Simulation summary

r²SCAN run on orthorhombic La1 Ni1 (space group Cmcm) finished: net moment = 0.00 μB per atom